Simulation summary

When V4FeNi (space group P4/mmm) is calculated with r2SCAN (remark: doubtful), the E_f is -0.1 eV/atom.
When NaBa4B3N6 (space group Im-3m, no. 229) is calculated with PBEsol, the E_f is -1.1 eV/atom.
We ran LAK on LaPtZn (space group P-6m2, no. 187) (remark: doubtful: it includes the strain energy of another functional's geometry) and found that its E_f is -1.0 eV/atom.
We ran SevenNet-0+D3(BJ) (machine-learned potential) on Zn2SnO4 (space group I-42m) and found that its E_f is -1.4 eV/atom.
When BaYZn4 (space group Immm, no. 71) is calculated with r2SCAN, the E_f is -0.3 eV/atom.
We ran HSE06 on Na4H3F (space group I4/mmm, no. 139) and found that its E_f is -0.9 eV/atom.
We ran PET-MAD-S 1.6 (machine-learned potential) on Na4AuCl3 (space group Pm-3m, no. 221) and found that its E_f is -1.6 eV/atom.
We ran PET-MAD-S 1.6 (machine-learned potential) on Fr2Ag3I2Br3 (space group C2/m, no. 12) and found that its E_f is -1.1 eV/atom.
When LuH2S2Cl (space group P21/m, no. 11) is calculated with AM05, the E_f is -1.2 eV/atom.
We ran HSE06 on ScMnPb (space group P63/mmc, no. 194) (remark: doubtful) and found that its E_f is -0.2 eV/atom.
When AlNi2Cu3 (space group P6/mmm, no. 191) is calculated with AM05, the E_f is 0.0 eV/atom.
We ran r2SCAN+D3(BJ)-ATM on Y3PtZn2 (space group P4/mmm, no. 123) and found that its E_f is -0.7 eV/atom.
We ran LAK on MgTi2W (space group P4/mmm, no. 123) and found that its E_f is 0.1 eV/atom.
We ran HSE06 on MgCd2S3 (space group P3m1, no. 156) and found that its E_f is -1.0 eV/atom.
We ran OFR2 on V4AuAlC2 (space group P-6m2, no. 187) (remark: doubtful: it includes the strain energy of another functional's geometry) and found that its E_f is -0.5 eV/atom.
When Cd3Hg2ZnS6 (space group P3m1, no. 156) is calculated with PBEsol, the E_f is -0.5 eV/atom.